Formula  Symmetry  expt.  Theory  net spin moment [μ_B/atom]
SrMn4Sb12  #204  -  r2SCAN  0.00
MgSc2VO6  #1  -  r2SCAN+U  0.10
La2MnRh4Sb3  #115  -  r2SCAN  0.03
CoPdSe4  #14  -  r2SCAN  0.23
CrVO4  Pmn21  -  r2SCAN+U  0.50
Nb5W4Mn  #123  -  r2SCAN  0.09
In2UCl6  #14  -  r2SCAN+U  0.22
MnAu4  #71  MnAu4 (Ni4Mo type, I4/m): saturation moment per atom 0.83 μB (0 K, ordered state)  r2SCAN  0.86
TaMnFeIr  #216  -  r2SCAN  1.25
Mn2AsP  #187  -  r2SCAN  0.00
LiBa3Ru2O9  #63  -  r2SCAN  0.00
Ce(SH)2Cl  #11  -  r2SCAN  0.00
Ba2Sr6Ca3  #71  -  r2SCAN  0.03
LuCrO4  #98  -  r2SCAN+U  0.17
Sr2MnHfO6  #87  -  r2SCAN+U  0.00
CsLiReCl6  #149  -  r2SCAN+rVV10  0.00
RbLiReCl6  #163  -  r2SCAN+rVV10  0.00
Sr3NiFe2O9  #164  -  r2SCAN+U  0.56
Rb2GaTiCl6  C2/m  -  r2SCAN+U+rVV10  0.00
Rb3LaPu2Te6  C2/m  -  r2SCAN+rVV10  0.00
USbS  #129  -  r2SCAN  0.94
Ti2VSb  Ama2  -  r2SCAN  0.00
TlCuPaSe3  #63  -  r2SCAN+rVV10  0.00
Li2Ba2USe5  #12  -  r2SCAN+rVV10  0.00